Simulation summary

loss of one H atom from adsorbed CH3C(CH)C(CH2)CH2 to the Ru(10-15) surface, leaving CH3C(C)C(CH2)CH2* and H*
functional: RPBE//rev-vdW-DF2
remark: not checked against measurements
reaction energy (each species adsorbed separately): -0.49 eV

loss of one O atom from adsorbed MoO2I2 to the Mo(111) surface, leaving MoOI2* and O*
functional: RPBE//rev-vdW-DF2
remark: this method puts whole depositions too far uphill; a bond is so stretched that an adsorbate may be little more than its pieces
reaction energy (each species adsorbed separately): 0.33 eV

methyl-terminated amorphous SiO2 with residual OH (2.8 Si-CH3 and 1.4 OH per nm²), a model of SiOCH, reaction PhPO3H2 → C6H6O3P* + H* (by O-H scission, opening one of the surface's Si-O bonds; PhPO3H2 = phenylphosphonic acid), 1.45 nm² of surface per supercell
functional: r2SCAN+rVV10
remark: not checked against measurements; one patch of a glass that a learned potential made; the slab may have a lower form
reaction energy (from the separated reactants to the adsorbed products): -0.59 eV

*CH3CN + *O → *CH2CN + *OH on W(110)
functional: rev-vdW-DF2
remark: not checked against measurements
reaction energy (each species adsorbed separately): 1.59 eV

loss of one F atom from adsorbed RhF4 to the Rh(111) surface, leaving RhF3* and F*
functional: r2SCAN+rVV10//rev-vdW-DF2
remark: this method puts whole depositions too far uphill; the slab's lower magnetic state isn't used
reaction energy (each species adsorbed separately): 0.33 eV

*Ir(CH2CHCH2)(CO)3 + *O → *Ir(CH2CHCH)(CO)3 + *OH on Ir(211)
functional: r2SCAN+rVV10//rev-vdW-DF2
remark: this method puts whole depositions too far uphill
reaction energy (each species adsorbed separately): -0.72 eV